Calculated properties

With transition-state theory on HSE06-D3(BJ)//r²SCAN+rVV10 with a CCSD(T) cluster correction, we obtain for the etch step (*O)2SiF2 + COF2(g) → (*O)SiF3 + *OCOF (COF2 breaking the Si-O back bond; once the site has reacted with 1 HF) on amorphous SiO2 with a surface F coverage of 4.1 nm⁻² (reacting Si: initial d(Si-F) = 1.56, 1.57 Å, d(Si-O) = 1.60, 1.60 Å, 1.60 Å bond broken, 1.45 nm² supercell) (remark: r2SCAN+rVV10 missed its lab check on barriers; one patch of a glass that a learned potential made; one site of one small amorphous model; the surface is metastable, as it has a lower form) a log10 of the reaction rate per free site in s⁻¹ from the gas phase at 1 Torr and 25 °C of -31.4, a log10 of the reaction rate per free site in s⁻¹ from the gas phase at 1 Torr and 250 °C of -17.8, a log10 of the reaction rate per free site in s⁻¹ from the gas phase at 1 Torr and 600 °C of -10.3, a log10(k/s⁻¹) for barrier crossing from the adsorbed state at 25 °C of -25.6, a log10(k/s⁻¹) for barrier crossing from the adsorbed state at 250 °C of -9.9 and a log10(k/s⁻¹) for barrier crossing from the adsorbed state at 600 °C of -1.5.